gaseous Si(NSi2H6), name: (disilylamido)silicon by ωB97M-V//ωB97X-D3(BJ) => ground-state multiplicity 2
the reaction MeCpH* → (MeCp)* + H* on Si-terminated PtSi(011) (axes b < a < c), MeCpH: 1-methylcyclopentadiene by r2SCAN+rVV10//rev-vdW-DF2 (remark: the same calculation in rev-vdW-DF2 missed its lab check) => activation barrier relative to the adsorbed reactant 1.40 eV, apparent activation energy relative to the gas-phase reactant -1.17 eV
aqueous cleavage of the Sb-O bond of Sb(OH)2-OSb(OH)2 (a cluster model of the native oxide of a III-V compound of Sb) by HF with H3O⁺, with 3 extra water molecules treated explicitly, 1 mol L⁻¹ preassembled etchant, via an associative pathway by r2SCAN-D4/SMD//B3LYP-D4 (remark: this method missed its lab check; in ωB97M-V/SMD it lies below a neighboring minimum, so is no barrier from that side) => Gibbs free energy change from the isolated reactants to the second transition state (hydrogen transfer) at 25 °C -15.4 kJ mol⁻¹
AlCl3 adsorbed on bare Cu(110), coverage 0.93 per nm², intact by r2SCAN+rVV10 => net Bader charge of the adsorbate -0.09 e, Φ(with adsorbate) − Φ(without adsorbate) 0.31 eV
bare platinum(111), inhibitor layer of ethanol (bound by EtOH → C2H5O* + ½ H2), A = 1.67 nm², θ = 0.6 molecules nm⁻² by r2SCAN+rVV10 => E_vac − EF 5.48 eV
low-density a-InGaZnO4 (ρ = 5.24 g/cm³), O atom (bonded to 2 In and 1 Zn; 3.18 Å from the defect) at interstitial H (charge -1; as H on metal; nearest metals Zn at 1.6 Å, Zn at 2.6 Å, Ga at 2.7 Å, Zn at 3.1 Å and In at 3.1 Å) by r²SCAN (remark: such values missed their lab check; a learned potential made the glass; usually not the lowest form at this charge) => C_Q(¹⁷O) -4.81 MHz, electric-field-gradient (EFG) asymmetry η 0.85
orthorhombic Hf0.5Zr0.5O2(100) on amorphous Al2O3, Al atom (bonded to 5 O at 1.80 to 1.93 Å; 0.8 Å into the amorphous Al2O3 from the interface) in a stack by HSE06 (remark: one small model of the interface; the alloy is an ordered stand-in) => ground-state intrinsic atomic orbital (IAO) charge on the aluminum atom 1.26 e
amorphous ternary oxide containing indium and zinc in a mole ratio of 1 to 3, 18 In atoms, undefected host, quenched structure no. 4 by LAK on r2SCAN geometries (remark: such values missed their lab check, which had only other elements; a learned potential made the glass) => absolute indium-115 quadrupolar coupling C_Q averaged over all indium atoms 178 MHz, mean abs(C_Q) of ¹¹⁵In (9 sites, In–O CN = 5) 209 MHz, mean abs(C_Q) of ¹¹⁵In (9 sites, In–O CN = 6) 146 MHz
SiO2 on the (0001) and (000-1) surfaces of 4H-SiC, Si atom (bonded to 1 F at 1.59 Å and 3 C at 1.86 to 1.89 Å; bonded to the added F; 0.8 Å into the 4H-SiC from the interface at the Si face (0001) of 4H-SiC) at a Si dangling bond (backed by three C) with added F (charge 0; 0.1 Å into the 4H-SiC from the interface at the Si face (0001) of 4H-SiC) in a stack by HSE06 ΔSCF (remark: atoms' shifts narrowly missed their lab check; one small model of the interface; the frozen core made Si's shifts 12% too large in test molecules) => ΔBE (Si 2p, same atom, with defect minus without) 1.03 eV
hydroxylated monoclinic ZrO2(-111) surface (4.5 bridging OH/nm²), surface Zr atom (bonded to 6 O, and to N of the adsorbate; 1.8 Å below the adsorbate-free surface's top heavy atom) beside intact adsorbed aniline, 0.75 nm⁻² coverage by r2SCAN ΔSCF on r2SCAN+rVV10 geometries (remark: its lab check passed, but had no case like this; a bond of the surface opens; less sure for a transition metal in a compound) => Zr 3d5/2 core-level shift with respect to the substrate line -0.04 eV, Zr 3d5/2 initial-state shift vs. the substrate line -0.04 eV, final-state contribution to the Zr 3d5/2 core-level shift relative to the substrate peak 0.00 eV
6-atom aluminum cluster on the (111) surface of iridium, lowest-energy isomer identified, without surface reaction by PBEsol (remark: the same calculation in r2SCAN+rVV10 missed its lab check) => Eb = [n E_adatom/slab − E_cluster/slab − (n − 1) E_slab]/n 0.23 eV, energy per atom relative to the bulk metal -1.13 eV, energy released per atom on forming the adsorbed cluster from free gas-phase atoms (positive if exothermic) 4.94 eV, energy to split into supported clusters of 4 and 2 atoms 0.71 eV, energy to split into supported clusters of 3 and 3 atoms 0.38 eV
P42/nmc ZrO2 containing 6.25 cation% Sc, compensating O vacancies on 1.56% and further uncompensated O vacancies on 3.12% of the O sites, relaxed lattice parameters and positions (zero stress), one Zr30Sc2O61 SQS, no configurational averaging by LDA (remark: the same calculation in r2SCAN+rVV10 missed its lab check) => mean strain-clamped static permittivity, electronic plus ionic 38.8, lowest principal low-frequency permittivity at constant strain, electronic plus ionic 22.2, intermediate principal value of the clamped static dielectric tensor 44.1, highest principal static relative permittivity at constant strain 50.1